Computed values

At the rev-vdW-DF2 level, SnGeBi4Te8 (C2/m) shows an orientationally averaged effective hole mass (harmonic average) of 0.084 m_e.